Simulation summary

Within r2SCAN, an In atom (bonded to 4 O and 1 H; to 5 O without the defect; 2.17 Å from the defect) at an O vacancy holding one H (charge +1; as H on metal; the missing O was bonded to 4 In; nearest metals In at 2.1 Å, In at 2.2 Å, In at 2.6 Å, In at 3.0 Å and In at 3.5 Å) in a-In-Zn-O (cation ratio In:Zn = 2:1) (remark: such values missed their lab check, which had only other elements; a learned potential made the glass) is found to have a C_Q (e²qQ/h) of ¹¹⁵In of 149 MHz and an asymmetry η$_{Q}$ of the quadrupole coupling tensor of 0.89.
An In atom (bonded to 4 O; to 5 O without the defect; 3.69 Å from the defect) at interstitial H (charge +1; as a hydroxyl; nearest metals Zn at 2.4 Å, In at 2.6 Å, In at 2.7 Å, Ga at 2.9 Å and In at 3.4 Å) in amorphous InGaZnO$_{4}$ with a low mass density of 5.53 g cm⁻³ was studied in HSE06 on r2SCAN geometries (remark: such values missed their lab check, which had only other elements; a learned potential made the glass; includes a lasting rearrangement of the glass; the sign means little, as η is near 1), where its C_Q (e²qQ/h) of ¹¹⁵In equals 256 MHz.
An In atom (bonded to 4 O; to 5 O without the defect; 2.32 Å from the defect) at an O vacancy (charge +2; the missing O was bonded to 3 In; nearest metals In at 2.2 Å, In at 2.3 Å, In at 2.3 Å, In at 3.6 Å and In at 3.6 Å) in a-In-Ga-O (cation ratio In:Ga = 3:1) was studied in r2SCAN (remark: such values missed their lab check, which had only other elements; a learned potential made the glass; the sign means little, as η is near 1), where its C_Q (e²qQ/h) of ¹¹⁵In equals 311 MHz and its asymmetry η$_{Q}$ of the quadrupole coupling tensor equals 0.98.
An In atom (bonded to 5 O; 3.19 Å from the defect) at interstitial H (charge -1; as a hydroxyl; nearest metals In at 2.5 Å, In at 2.7 Å, Ga at 2.8 Å, In at 2.8 Å and In at 2.9 Å) in amorphous multicomponent oxide with In, Ga and Zn cations in a mole ratio of 2:2:1 was studied in LAK on r2SCAN geometries (remark: such values missed their lab check, which had only other elements; a learned potential made the glass; metals trap two of the electrons, and in HSE06 such forms are almost never as stable as charge +1), where its C_Q (e²qQ/h) of ¹¹⁵In equals -67 MHz.